Computed values

Task: estimate the HSE06 result for interstitial H in the near-interface region of a pseudomorphic In<sub>0.5</sub>Ga<sub>0.5</sub>As/InP(001) heterostructure (8.9 Å into the In0.5Ga0.5As from interface 1, bonded to 1 As at charge +1, bonded to 1 Ga at charge -1) (remark: one site in one model; a metastable level; this method missed its lab check; includes rebonding).
Answer: 1D configuration coordinate offset ΔQ, charge states 0/-1 11.1 amu^½ Å

Q: What does PBEsol on r²SCAN geometries give for boron in place of an tungsten atom in amorphous WSi<sub>2</sub> (mean over sites) (remark: not checked against measurements; a learned potential made the glass)?
A: The substitution energy relative to bulk B and bulk W is 1.87 eV.

Task: estimate the binary-encounter-Bethe (BEB) theory on G0W0 levels//ωB97X-D3(BJ) result for gaseous MnI(CO)2 (name: dicarbonyliodomanganese) (remark: not checked against measurements).
Answer: total electron-impact ionization cross section at 50 eV 14.5 Å², total electron-impact ionization cross section at 70 eV 15.3 Å², total electron-impact ionization cross section at 100 eV 15.0 Å², total electron-impact ionization cross section at 200 eV 12.2 Å², total electron-impact ionization cross section at 500 eV 7.47 Å² and total electron-impact ionization cross section at 1000 eV 4.61 Å²

Q: What does LAK on r²SCAN geometries give for a Zn atom (with a share of the trapped electrons; neighbours O at 1.95, 2.08 and 2.39 Å; nearest metal Ga at 2.36 Å; 2.25 Å from the defect) at interstitial H (charge -1; as a hydroxyl; nearest metals Zn at 2.2 Å, Ga at 2.6 Å, Ga at 2.7 Å, Ga at 2.8 Å and Ga at 2.9 Å) in amorphous Ga-Zn oxide (Ga:Zn = 5:1) (remark: such values missed their lab check; a learned potential made the glass; metals trap two of the electrons; includes a lasting rearrangement of the glass; the sign means little, as η is near 1)?
A: The ⁶⁷Zn quadrupolar coupling constant C_Q is 34.5 MHz and the quadrupole asymmetry parameter η is 0.97.

Q: What does r2SCAN give for a Zn atom (bonded to 4 O; 2.21 Å from the defect) at an O vacancy holding two H (charge 0; as two H on metals; the missing O was bonded to 4 Zn; nearest metals Zn at 1.9 Å, Zn at 1.9 Å, Zn at 1.9 Å, Zn at 2.2 Å and Ga at 3.5 Å) in a-InGaZnO (In:Ga:Zn = 5:1:6) (remark: such values missed their lab check; a learned potential made the glass)?
A: The ⁶⁷Zn quadrupolar coupling constant C_Q is 35.3 MHz and the quadrupole asymmetry parameter η is 0.14.

Q: What does r²SCAN on HSE06 geometries give for the Mg<sub>Ga</sub>–Cd<sub>Ga</sub> pair in 3C-GaP (charge -1, spin 1/2, about Cs symmetry, nucleus: P with 3 Ga at 2.33 to 2.35 Å and 1 Cd at 2.52 Å, 3.92 Å from the atom with the most spin) (remark: the isotropic part lacks core polarization)?
A: The isotropic ³¹P hyperfine coupling constant is 83.5 MHz and the anisotropic part of the ³¹P hyperfine tensor, (A∥ − a<sub>iso</sub>)/2 is 49.3 MHz.

Q: What does HISS give for the V<sub>O</sub>–Sc<sub>Hf</sub> pair in HfZrO<sub>4</sub> (space group No. 7) (on the O site with 2 Hf + 1 Zr neighbours at a mean 2.11 Å, net spin 1 μB at charge 0 and 0 μB at charge -1, in a metastable form at charge -1) (remark: this method missed its lab check)?
A: The (-1/0) acceptor level above the valence band is 5.16 eV and the (-1/0) acceptor level below the conduction band is 1.34 eV.

Task: estimate the r2SCAN result for interstitial H (charge -1) in amorphous InGaZnO<sub>4</sub> generated with a cooling rate of 3 K/ps (remark: not checked against measurements; a learned potential made the glass; without the cell's charged background, about 0.2 eV higher per unit of positive charge; with the core hole its sign may differ; most sites include a lasting rearrangement of the glass; most sites probably have a lower form).
Answer: defect-induced change in the average initial-state 1s binding energy of the same oxygen atoms within 4 Å of the defect (mean across 31 sites) -0.09 eV, defect-induced change in the average initial-state 1s binding energy of the same oxygen atoms within 4 Å of the defect (minimum across 31 sites) -0.27 eV and initial-state O 1s BE shift (avg. over O within 4 Å of the defect vs. same atoms without it, max. of 31 sites) 0.15 eV

Task: estimate the HSE06 result for the Mg<sub>Al</sub>–Hf<sub>Al</sub> pair in theta-Al<sub>2</sub>O<sub>3</sub> (charge +1, spin 1/2, on the Al site with 6 O at a mean 1.93 Å and the Al site with 6 O at a mean 1.93 Å, about C1 symmetry, nucleus: Al with 4 O at 1.73 to 1.83 Å, 1.83 Å from the atom with the most spin) (remark: HSE06, which gave the structure, may spread the hole too far; the isotropic part lacks core polarization).
Answer: ²⁷Al isotropic hyperfine coupling constant -22.1 MHz and axial part b of the aluminum-27 hyperfine interaction (A∥ = A<sub>iso</sub> + 2b) 1.27 MHz

Task: estimate the r²SCAN on HSE06 geometries result for As on N's site next to Li on Ga's site in wurtzite GaN (space group P63mc) (charge +1, spin 1/2, about C1 symmetry, nucleus: Li with 3 N at 1.89 to 2.06 Å, 1 As at 2.32 Å and 3 Ga at 2.41 to 2.58 Å, part of the defect, 2.32 Å from the atom with the most spin) (remark: a lower, rearranged state exists).
Answer: a<sub>iso</sub>(⁷Li) 5.10 MHz, lithium-7 axial hyperfine parameter (A∥ − a<sub>iso</sub>)/2 -0.80 MHz and spin-up minus spin-down electron count in the atom's Voronoi cell 0.006 electrons

Q: What does rev-vdW-DF2//r²SCAN+rVV10 give for the reaction CH2* → CH* + H* (decomposition of an adsorbed fragment; the group's H moves to a surface Ge atom that is bonded to its site) bridging neighbouring atoms of two dimers in one row (Ge and Ge) on otherwise bare Ge(001)-(2×1) (2.56 nm² cell) (remark: r2SCAN+rVV10 missed its lab check on barriers; other bonds change too; the surface rearranged as it relaxed)?
A: The reverse barrier is 1.93 eV.

Task: estimate the PBEsol result for the band of the antisymmetric Mo-C stretch of C bonded to three Mo, O and W (the highest in wavenumber of 3 such; one mode per cell) at the reacting site after the step W(CO)6 → W(CO)5* + CO* on bare Mo(110) (1.1 nm² cell) (remark: such values missed their lab check in r2SCAN+rVV10; the product may have lower forms).
Answer: harmonic frequency 472 cm-1

Task: estimate the rev-vdW-DF2 result for the surface reaction N<sub>2</sub>H<sub>4</sub>(ads) → 2 NH<sub>2</sub>(ads) on Ir(211) with 1.6 EtCp per nm² coadsorbed (1.82 nm² cell) (remark: this method missed its lab check on clean surfaces' barriers; the clean surface's cell may differ in width).
Answer: ΔE<sub>a</sub>,app (covered − clean), with gas-phase reference states 0.43 eV

Task: estimate the HSE06 result for Rh<sub>Zn</sub> in zincite (ZnO) (charge +2, spin 1/2, about Cs symmetry, nucleus: Rh with 5 O at 1.89 to 2.05 Å, part of the defect and with the most spin).
Answer: spin-up minus spin-down electron count in the atom's Voronoi cell 0.630 electrons, p-projected spin magnetization within the atom's PAW sphere 0.019 electrons, atomic d spin population ρ<sub>d</sub> (PAW sphere) 0.592 electrons and f-electron spin density integrated over the atomic PAW sphere 0.001 electrons

Task: estimate the optB88-vdW on rev-vdW-DF2 geometries result for an ordered monolayer of the alcohol C10H5F17O (R-OH → RO* + H*, R = 1H,1H,2H,2H-perfluorodecyl, H* on a surface anion) on bare tetragonal SrTiO3(001), SrO-ended (remark: not checked against measurements; a small difference, which magnifies errors).
Answer: reaction energy per additional molecule as coverage goes from 1.65 to 2.20 nm⁻² (negative if favourable) -2.2 eV and reaction energy per additional molecule as coverage goes from 2.20 to 3.30 nm⁻² (negative if favourable) -2.3 eV

Q: What does r²SCAN+rVV10 give for the reaction Si-O + H2S → Si-SH + H-O of one molecule with one Si-O bond in amorphous SiOCN (hydrogen content 11 at.%, cell composition Si<sub>40</sub>O<sub>40</sub>N<sub>18</sub>C<sub>10</sub>H<sub>14</sub>) (at one 1.68 Å bond picked for a low product, with the attacked Si bonded to 2 O, 1 N and 1 C, and the leaving O to 2 Si at an angle of 153° to the bond) (remark: not checked against measurements; the glass is a bond-switching model)?
A: The insertion energy of the intact molecule from the gas phase to a site beside the bond in the empty glass is -0.64 eV.